The (110) surface of AuIn3O6 (P-1) was studied in HSE06, as a correction to r2SCAN, where its ionisation energy calculated with HSE06 equals 7.18 eV and its EA (HSE06) equals 4.60 eV.